Calculated properties

LAK on r2SCAN geometries run on indium gallium oxide (amorphous, 1 In per 1 Ga), Ga atom (bonded to 5 O at 1.88 to 2.13 Å), non-defective cell, melt-quench realization 1 (remark: such values missed their lab check; a learned potential made the glass) finished: quadrupole coupling C_Q of ⁷¹Ga = 12.6 MHz
harmonic transition-state theory on RPBE//rev-vdW-DF2 run on the reaction cyclo[CH2CH2CH2CH2CH]* → cyclo[CH2CH2CH2CHCH]* + H* on Al/Co-terminated CoAl(110) finished: log10 of the forward rate constant in s⁻¹ (200 °C) = 12.9, log10 of the forward rate constant in s⁻¹ (300 °C) = 13.0, log10 of the forward rate constant in s⁻¹ (400 °C) = 13.0, log10 of the backward rate constant in s⁻¹ (300 °C, per site at unit coverages) = 5.0
scalar-relativistic r2SCAN run on isolated Ca⁰–Sr⁰ atom pair, state: lowest found, ratio: interaction energy / unscreened nuclear repulsion energy (remark: not checked against measurements) finished: screening function (0.6 Å apart) = 0.0435, screening function (0.7 Å apart) = 0.0319, screening function (0.8 Å apart) = 0.0236, screening function (0.9 Å apart) = 0.0174, screening function (1 Å apart) = 0.0129, screening function (1.1 Å apart) = 0.00971
HSE06 on r2SCAN+rVV10 geometries run on polar orthorhombic (Pca21) Hf0.5Zr0.5O2 with Y on 3.12% of the cation sites and Ta on 3.12% of the cation sites, stress-free, one quasi-random Hf15Zr15YTaO64 cell, uniform polarization reversal through the tetragonal structure (remark: not checked against measurements) finished: switching barrier = 54.6 meV per formula unit